Computed values

DFT-r2SCAN run on amorphous In-Ga-Zn-O (In:Ga:Zn = 2:2:1), Ga atom (bonded to 5 O; 3.82 Å from the defect) at interstitial H (charge -1; as a hydroxyl; nearest metals Zn at 2.3 Å, Ga at 2.4 Å, Ga at 2.4 Å, In at 2.8 Å and In at 2.9 Å) (remark: not checked against measurements; a learned potential made the glass; it may ionize in a larger cell; metals trap two of the electrons, and in HSE06 such forms are almost never as stable as charge +1; without the cell's charged background, about 0.2 eV higher per unit of positive charge; with the core hole its sign may differ) finished: Ga 1s XPS binding energy shift (initial-state approximation) referenced to the mean of all Ga sites in the defect-free film = -0.04 eV, Ga 1s binding energy shift without final-state effects, relative to the same atom in the absence of the defect = -0.05 eV
DFT-r2SCAN run on amorphous In-Ga-Zn-O (In:Ga:Zn = 4:2:3), Ga atom (neighbours O at 1.81, 1.83, 1.84 and 1.87 Å; nearest metal Zn at 3.08 Å), defect-free, quenched sample 3 (remark: not checked against measurements; a learned potential made the glass) finished: Ga 1s XPS binding energy shift (initial-state approximation) referenced to the mean of all Ga sites in the defect-free film = -0.24 eV
DFT-r2SCAN run on In-Ga-O in the amorphous phase (In:Ga at. ratio 2:1), Ga atom (bonded to 5 O; 2.49 Å from the defect) at interstitial H (charge +1; as a hydroxyl; nearest metals Ga at 2.5 Å, Ga at 2.6 Å, In at 2.7 Å, In at 2.8 Å and In at 2.9 Å) (remark: not checked against measurements; a learned potential made the glass; without the cell's charged background, about 0.2 eV higher per unit of positive charge; with the core hole its sign may differ) finished: Ga 1s XPS binding energy shift (initial-state approximation) referenced to the mean of all Ga sites in the defect-free film = 0.07 eV, Ga 1s binding energy shift without final-state effects, relative to the same atom in the absence of the defect = 0.16 eV
DFT-r2SCAN run on Ga-Zn-O in the amorphous phase (Ga:Zn at. ratio 5:1), Ga atom (bonded to 4 O; 3.60 Å from the defect) at interstitial H (charge +1; as a hydroxyl; nearest metals Ga at 2.3 Å, Ga at 2.4 Å, Ga at 2.5 Å, Ga at 2.5 Å and Ga at 3.1 Å) (remark: not checked against measurements; a learned potential made the glass; without the cell's charged background, about 0.2 eV higher per unit of positive charge; with the core hole its sign may differ) finished: Ga 1s XPS binding energy shift (initial-state approximation) referenced to the mean of all Ga sites in the defect-free film = -0.22 eV, Ga 1s binding energy shift without final-state effects, relative to the same atom in the absence of the defect = -0.40 eV
DFT-r2SCAN run on amorphous-phase InGaZnO4, Ga atom (bonded to 4 O; 3.79 Å from the defect) at an O vacancy holding one H (charge -1; as H on metal; the missing O was bonded to 3 In and 1 Zn; nearest metals Zn at 1.5 Å, Zn at 1.7 Å, Zn at 1.8 Å, Zn at 2.4 Å and Zn at 3.2 Å) (remark: not checked against measurements; a learned potential made the glass; metals trap two of the electrons, and in HSE06 such forms are almost never as stable as charge +1; includes a lasting rearrangement of the glass; without the cell's charged background, about 0.2 eV higher per unit of positive charge; with the core hole its sign may differ) finished: Ga 1s XPS binding energy shift (initial-state approximation) referenced to the mean of all Ga sites in the defect-free film = 0.09 eV, Ga 1s binding energy shift without final-state effects, relative to the same atom in the absence of the defect = 0.00 eV
DFT-r2SCAN run on amorphous In-Ga-Zn-O (In:Ga:Zn = 1:1:4), Ga atom (bonded to 4 O; 3.87 Å from the defect) at an O vacancy holding one H (charge +1; as H on metal; the missing O was bonded to 1 In and 2 Zn; nearest metals Zn at 1.8 Å, In at 2.0 Å, Zn at 3.0 Å, Zn at 3.1 Å and Ga at 3.1 Å) (remark: not checked against measurements; a learned potential made the glass; without the cell's charged background, about 0.2 eV higher per unit of positive charge; with the core hole its sign may differ) finished: Ga 1s XPS binding energy shift (initial-state approximation) referenced to the mean of all Ga sites in the defect-free film = 0.02 eV, Ga 1s binding energy shift without final-state effects, relative to the same atom in the absence of the defect = -0.11 eV
DFT-r2SCAN run on amorphous In-Ga-Zn oxide (In:Ga:Zn = 1:2:1), Ga atom (bonded to 4 O; 3.79 Å from the defect) at an O vacancy holding two H (charge 0; as two H on metals; the missing O was bonded to 3 In; nearest metals In at 2.1 Å, In at 2.1 Å, In at 2.1 Å, Ga at 3.2 Å and Zn at 3.7 Å) (remark: not checked against measurements; a learned potential made the glass; with the core hole its sign may differ) finished: Ga 1s XPS binding energy shift (initial-state approximation) referenced to the mean of all Ga sites in the defect-free film = -0.02 eV, Ga 1s binding energy shift without final-state effects, relative to the same atom in the absence of the defect = 0.00 eV
DFT-r2SCAN run on amorphous In-Ga-Zn-O (In:Ga:Zn = 2:1:1), Ga atom (bonded to 4 O; 2.65 Å from the defect) at interstitial H (charge -1; as H on metal; nearest metals In at 1.8 Å, Ga at 2.6 Å, Zn at 2.7 Å, Zn at 2.7 Å and In at 2.7 Å) (remark: not checked against measurements; a learned potential made the glass; usually not the lowest form at this charge; includes a lasting rearrangement of the glass; without the cell's charged background, about 0.2 eV higher per unit of positive charge; with the core hole its sign may differ) finished: Ga 1s XPS binding energy shift (initial-state approximation) referenced to the mean of all Ga sites in the defect-free film = -0.45 eV, Ga 1s binding energy shift without final-state effects, relative to the same atom in the absence of the defect = -0.26 eV
DFT-r2SCAN run on amorphous In-Ga-Zn-O (In:Ga:Zn = 2:3:1), Ga atom (bonded to 4 O; 3.38 Å from the defect) at an O vacancy holding two H (charge 0; as two H on metals; the missing O was bonded to 1 In and 2 Ga; nearest metals Ga at 1.8 Å, In at 2.1 Å, Ga at 2.5 Å, Zn at 3.3 Å and Ga at 3.4 Å) (remark: not checked against measurements; a learned potential made the glass; with the core hole its sign may differ) finished: Ga 1s XPS binding energy shift (initial-state approximation) referenced to the mean of all Ga sites in the defect-free film = -0.28 eV, Ga 1s binding energy shift without final-state effects, relative to the same atom in the absence of the defect = -0.04 eV
DFT-r2SCAN run on Ga-Zn-O in the amorphous phase (Ga:Zn at. ratio 2:1), Ga atom (bonded to 4 O; 3.34 Å from the defect) at an O vacancy (charge +2; the missing O was bonded to 3 Ga; nearest metals Ga at 2.4 Å, Ga at 2.5 Å, Ga at 2.6 Å, Ga at 2.8 Å and Zn at 3.0 Å) (remark: not checked against measurements; a learned potential made the glass; includes a lasting rearrangement of the glass; without the cell's charged background, about 0.2 eV higher per unit of positive charge; with the core hole its sign may differ) finished: Ga 1s XPS binding energy shift (initial-state approximation) referenced to the mean of all Ga sites in the defect-free film = 0.13 eV, Ga 1s binding energy shift without final-state effects, relative to the same atom in the absence of the defect = 0.15 eV
DFT-r2SCAN run on amorphous In-Ga-Zn oxide (In:Ga:Zn = 1:1:2), Ga atom (bonded to 4 O; 3.75 Å from the defect) at an O vacancy holding one H (charge -1; as H on metal; the missing O was bonded to 2 Ga and 1 Zn; nearest metals In at 1.8 Å, Zn at 2.1 Å, Ga at 2.7 Å, In at 3.0 Å and Ga at 3.1 Å) (remark: not checked against measurements; a learned potential made the glass; it may ionize in a larger cell; metals trap two of the electrons, and in HSE06 such forms are almost never as stable as charge +1; without the cell's charged background, about 0.2 eV higher per unit of positive charge; with the core hole its sign may differ) finished: Ga 1s XPS binding energy shift (initial-state approximation) referenced to the mean of all Ga sites in the defect-free film = -0.13 eV, Ga 1s binding energy shift without final-state effects, relative to the same atom in the absence of the defect = 0.08 eV
DFT-r2SCAN run on amorphous In-Ga-Zn-O (In:Ga:Zn = 3:1:2), Ga atom (bonded to 4 O; 2.97 Å from the defect) at interstitial H (charge +1; as a hydroxyl; nearest metals Zn at 2.5 Å, In at 2.7 Å, Ga at 2.8 Å, Ga at 3.0 Å and In at 3.1 Å) (remark: not checked against measurements; a learned potential made the glass; the structure isn't a minimum in HSE06; without the cell's charged background, about 0.2 eV higher per unit of positive charge; with the core hole its sign may differ) finished: Ga 1s XPS binding energy shift (initial-state approximation) referenced to the mean of all Ga sites in the defect-free film = -0.26 eV, Ga 1s binding energy shift without final-state effects, relative to the same atom in the absence of the defect = 0.05 eV
DFT-r2SCAN run on amorphous In-Ga-Zn oxide (In:Ga:Zn = 1:4:1), Ga atom (bonded to 4 O; 2.87 Å from the defect) at interstitial H (charge -1; as H on metal; nearest metals Ga at 1.6 Å, Ga at 2.5 Å, In at 2.7 Å, Ga at 2.9 Å and Ga at 3.4 Å) (remark: not checked against measurements; a learned potential made the glass; usually not the lowest form at this charge; without the cell's charged background, about 0.2 eV higher per unit of positive charge; with the core hole its sign may differ) finished: Ga 1s XPS binding energy shift (initial-state approximation) referenced to the mean of all Ga sites in the defect-free film = -0.27 eV, Ga 1s binding energy shift without final-state effects, relative to the same atom in the absence of the defect = -0.23 eV
DFT-r2SCAN run on amorphous In-Ga-Zn-O (In:Ga:Zn = 1:3:6), Ga atom (bonded to 4 O; 3.15 Å from the defect) at an O vacancy holding one H (charge -1; as H on metal; the missing O was bonded to 1 In and 2 Zn; nearest metals Zn at 1.8 Å, In at 2.1 Å, Zn at 2.8 Å, Zn at 2.8 Å and Zn at 3.0 Å) (remark: not checked against measurements; a learned potential made the glass; it may ionize in a larger cell; metals trap two of the electrons, and in HSE06 such forms are almost never as stable as charge +1; without the cell's charged background, about 0.2 eV higher per unit of positive charge; with the core hole its sign may differ) finished: Ga 1s XPS binding energy shift (initial-state approximation) referenced to the mean of all Ga sites in the defect-free film = -0.31 eV, Ga 1s binding energy shift without final-state effects, relative to the same atom in the absence of the defect = -0.04 eV
DFT-r2SCAN run on amorphous In-Ga-Zn-O (In:Ga:Zn = 1:3:2), Ga atom (bonded to 4 O; 3.21 Å from the defect) at interstitial H (charge -1; as H on metal; nearest metals Zn at 1.8 Å, In at 1.9 Å, Ga at 2.7 Å, In at 3.2 Å and Ga at 3.2 Å) (remark: not checked against measurements; a learned potential made the glass; usually not the lowest form at this charge; without the cell's charged background, about 0.2 eV higher per unit of positive charge; with the core hole its sign may differ) finished: Ga 1s XPS binding energy shift (initial-state approximation) referenced to the mean of all Ga sites in the defect-free film = -0.08 eV, Ga 1s binding energy shift without final-state effects, relative to the same atom in the absence of the defect = -0.21 eV
DFT-r2SCAN run on amorphous In-Ga oxide (In:Ga = 1:1), Ga atom (bonded to 4 O; to 5 O without the defect; 3.56 Å from the defect) at interstitial H (charge +1; as a hydroxyl; nearest metals In at 2.7 Å, In at 2.7 Å, In at 2.7 Å, Ga at 3.0 Å and In at 3.3 Å) (remark: not checked against measurements; a learned potential made the glass; without the cell's charged background, about 0.2 eV higher per unit of positive charge; with the core hole its sign may differ) finished: Ga 1s XPS binding energy shift (initial-state approximation) referenced to the mean of all Ga sites in the defect-free film = 0.16 eV, Ga 1s binding energy shift without final-state effects, relative to the same atom in the absence of the defect = 0.28 eV
DFT-r2SCAN run on In-Ga-O in the amorphous phase (In:Ga at. ratio 1:2), Ga atom (bonded to 4 O; 3.51 Å from the defect) at interstitial H (charge +1; as a hydroxyl; nearest metals Ga at 2.3 Å, In at 2.5 Å, In at 2.5 Å, Ga at 2.7 Å and Ga at 2.9 Å) (remark: not checked against measurements; a learned potential made the glass; without the cell's charged background, about 0.2 eV higher per unit of positive charge; with the core hole its sign may differ) finished: Ga 1s XPS binding energy shift (initial-state approximation) referenced to the mean of all Ga sites in the defect-free film = 0.17 eV, Ga 1s binding energy shift without final-state effects, relative to the same atom in the absence of the defect = 0.10 eV
DFT-r2SCAN run on amorphous Ga2O3, Ga atom (bonded to 4 O; to 5 O without the defect; 2.38 Å from the defect) at an O vacancy holding two H (charge +2; as one H on metal and a hydroxyl; the missing O was bonded to 3 Ga; nearest metals Ga at 1.8 Å, Ga at 1.9 Å, Ga at 2.4 Å, Ga at 3.1 Å and Ga at 3.5 Å) (remark: not checked against measurements; a learned potential made the glass; without the cell's charged background, about 0.2 eV higher per unit of positive charge; with the core hole its sign may differ) finished: Ga 1s XPS binding energy shift (initial-state approximation) referenced to the mean of all Ga sites in the defect-free film = 1.04 eV, Ga 1s binding energy shift without final-state effects, relative to the same atom in the absence of the defect = 0.85 eV
DFT-r2SCAN run on Ga-Zn-O in the amorphous phase (Ga:Zn at. ratio 1:2), Ga atom (bonded to 4 O; to 5 O without the defect; 2.36 Å from the defect) at an O vacancy (charge +2; the missing O was bonded to 2 Ga and 2 Zn; nearest metals Zn at 1.6 Å, Zn at 2.1 Å, Ga at 2.4 Å, Ga at 2.9 Å and Zn at 3.1 Å) (remark: not checked against measurements; a learned potential made the glass; includes a lasting rearrangement of the glass; without the cell's charged background, about 0.2 eV higher per unit of positive charge; with the core hole its sign may differ) finished: Ga 1s XPS binding energy shift (initial-state approximation) referenced to the mean of all Ga sites in the defect-free film = 0.48 eV, Ga 1s binding energy shift without final-state effects, relative to the same atom in the absence of the defect = 0.03 eV
DFT-r2SCAN run on amorphous In-Ga-Zn-O (In:Ga:Zn = 5:1:3), Ga atom (bonded to 4 O; 2.84 Å from the defect) at interstitial H (charge +1; as a hydroxyl; nearest metals Zn at 2.3 Å, Zn at 2.6 Å, In at 2.6 Å, In at 2.6 Å and Ga at 2.8 Å) (remark: not checked against measurements; a learned potential made the glass; without the cell's charged background, about 0.2 eV higher per unit of positive charge; with the core hole its sign may differ) finished: Ga 1s XPS binding energy shift (initial-state approximation) referenced to the mean of all Ga sites in the defect-free film = -0.32 eV, Ga 1s binding energy shift without final-state effects, relative to the same atom in the absence of the defect = 0.10 eV
DFT-r2SCAN run on Ga-Zn-O in the amorphous phase (Ga:Zn at. ratio 1:1), Ga atom (neighbours O at 1.83, 1.83, 1.84 and 1.87 Å; nearest metal Zn at 3.10 Å; 2.27 Å from the defect) at interstitial H (charge +1; as a hydroxyl; nearest metals Ga at 2.3 Å, Zn at 2.3 Å, Ga at 2.4 Å, Ga at 2.6 Å and Zn at 2.8 Å) (remark: not checked against measurements; a learned potential made the glass; without the cell's charged background, about 0.2 eV higher per unit of positive charge; with the core hole its sign may differ) finished: Ga 1s XPS binding energy shift (initial-state approximation) referenced to the mean of all Ga sites in the defect-free film = 0.44 eV, Ga 1s binding energy shift without final-state effects, relative to the same atom in the absence of the defect = 0.51 eV
DFT-r2SCAN run on amorphous In-Ga-Zn oxide (In:Ga:Zn = 5:1:6), Ga atom (neighbours O at 1.86, 1.91, 1.94, 1.95 and 2.14 Å; nearest metal Zn at 2.89 Å), defect-free, quenched sample 2 (remark: not checked against measurements; a learned potential made the glass) finished: Ga 1s XPS binding energy shift (initial-state approximation) referenced to the mean of all Ga sites in the defect-free film = 0.11 eV
DFT-r2SCAN run on amorphous In-Ga-Zn-O (In:Ga:Zn = 3:1:1), Ga atom (bonded to 5 O; to 4 O without the defect; 3.27 Å from the defect) at an O vacancy holding one H (charge -1; as H on metal; the missing O was bonded to 2 In and 1 Zn; nearest metals Ga at 1.1 Å, Zn at 1.8 Å, Zn at 2.0 Å, In at 3.3 Å and Zn at 3.4 Å) (remark: not checked against measurements; a learned potential made the glass; it may ionize in a larger cell; metals trap two of the electrons, and in HSE06 such forms are almost never as stable as charge +1; without the cell's charged background, about 0.2 eV higher per unit of positive charge; with the core hole its sign may differ) finished: Ga 1s XPS binding energy shift (initial-state approximation) referenced to the mean of all Ga sites in the defect-free film = 0.39 eV, Ga 1s binding energy shift without final-state effects, relative to the same atom in the absence of the defect = 0.00 eV
DFT-r2SCAN run on amorphous In-Ga-Zn oxide (In:Ga:Zn = 3:2:1), Ga atom (bonded to 5 O; to 6 O without the defect; 2.32 Å from the defect) at an O vacancy (charge +2; the missing O was bonded to 2 In and 2 Ga; nearest metals In at 2.2 Å, Ga at 2.2 Å, Ga at 2.3 Å, In at 2.4 Å and In at 3.0 Å) (remark: not checked against measurements; a learned potential made the glass; includes a lasting rearrangement of the glass; without the cell's charged background, about 0.2 eV higher per unit of positive charge; with the core hole its sign may differ) finished: Ga 1s XPS binding energy shift (initial-state approximation) referenced to the mean of all Ga sites in the defect-free film = -0.10 eV, Ga 1s binding energy shift without final-state effects, relative to the same atom in the absence of the defect = 0.38 eV